YNiAl2 (Cmcm) was studied in r2SCAN, from the optical spectrum, where its intraband plasma frequency equals 3.93 eV.
Sc2N (R-3m) was studied in r2SCAN, from the optical spectrum, where its intraband plasma frequency equals 3.53 eV.
SmTh₃Sn₁₂ (No. 123) was studied in r2SCAN, from the optical spectrum, where its intraband plasma frequency equals 6.28 eV.
Within r2SCAN, from the optical spectrum, platinum cobaltate delafossite is found to have an intraband plasma frequency of 4.82 eV.
Within r2SCAN, from the optical spectrum, Sc₄CP₂ (No. 55) is found to have an intraband plasma frequency of 2.30 eV.
Within r2SCAN, from the optical spectrum, Co₃Ga₂Ge (No. 65) is found to have an intraband plasma frequency of 5.59 eV.
Within PBEsol, from the optical spectrum, NaB₆ (No. 221) (wavelength: 800, thickness: 10) is found to have an intraband plasma frequency of 4.85 eV.
Within r2SCAN, from the optical spectrum, Fe6Ga5 (C2/m) is found to have an intraband plasma frequency of 3.88 eV.
Within r2SCAN, from the optical spectrum, ZnGa₅O₈ (No. 216) is found to have an intraband plasma frequency of 2.99 eV.
Zr3S (Cmcm) was studied in r2SCAN, from the optical spectrum, where its intraband plasma frequency equals 2.62 eV.
CoHf₂N₂ (No. 139) was studied in r2SCAN, from the optical spectrum, where its intraband plasma frequency equals 4.10 eV.
GeAs₃Se₆ (No. 146) (wavelength: 2070, thickness: 10) was studied in r2SCAN, from the optical spectrum, where its intraband plasma frequency equals 1.51 eV.
ScHf₆N (No. 15) was studied in r2SCAN, from the optical spectrum, where its intraband plasma frequency equals 2.10 eV.
Within r2SCAN, from the optical spectrum, Co₇Ni₃ (No. 38) is found to have an intraband plasma frequency of 6.91 eV.
BaMgSb₂ (No. 139) was studied in r2SCAN+rVV10, from the optical spectrum, where its intraband plasma frequency equals 3.26 eV.
Within r2SCAN, from the optical spectrum, Ti4NbN4 (I4/m) is found to have an intraband plasma frequency of 3.74 eV.
Mg₂Ir₆B (No. 225) was studied in r2SCAN, from the optical spectrum, where its intraband plasma frequency equals 4.61 eV.
HfZr4C4 (I4/m) was studied in r2SCAN, from the optical spectrum, where its intraband plasma frequency equals 3.39 eV.
Ca2Au10Bi3 (R3m) was studied in r2SCAN+rVV10, from the optical spectrum, where its intraband plasma frequency equals 2.34 eV.
Within r2SCAN+rVV10, from the optical spectrum, Sm6BiO12 (R-3) is found to have an intraband plasma frequency of 0.75 eV.
Within r2SCAN, from the optical spectrum, LuAlB₄ (No. 55) is found to have an intraband plasma frequency of 4.21 eV.
Y₆TaO₁₂ (No. 148) was studied in r2SCAN+rVV10, from the optical spectrum, where its intraband plasma frequency equals 0.72 eV.
Within r2SCAN, from the optical spectrum, Hf6O (R-3) is found to have an intraband plasma frequency of 2.19 eV.
Within r2SCAN, from the optical spectrum, BaLa₈Co₄ (No. 87) is found to have an intraband plasma frequency of 1.99 eV.
Y3Si4 (Cmcm) was studied in r2SCAN, from the optical spectrum, where its intraband plasma frequency equals 3.19 eV.
Within r2SCAN, from the optical spectrum, HfTaNi₆ (No. 187) (wavelength: 1240, thickness: 10) is found to have an intraband plasma frequency of 3.11 eV.
Within r2SCAN, from the optical spectrum, Zr₂S (No. 58) is found to have an intraband plasma frequency of 1.98 eV.
Within r2SCAN+rVV10, from the optical spectrum, IrGa2 (Fm-3m) is found to have an intraband plasma frequency of 7.73 eV.
Within PBEsol, from the optical spectrum, Ba6Bi3O (Cmc21) (wavelength: 633, thickness: 10) is found to have an intraband plasma frequency of 1.17 eV.
Within r2SCAN+rVV10, from the optical spectrum, PaC (Fm-3m) is found to have an intraband plasma frequency of 5.76 eV.
Within r2SCAN, from the optical spectrum, ScHfGaGe₃ (No. 38) is found to have an intraband plasma frequency of 5.12 eV.
Within r2SCAN, from the optical spectrum, L10 iron palladium is found to have an intraband plasma frequency of 6.89 eV.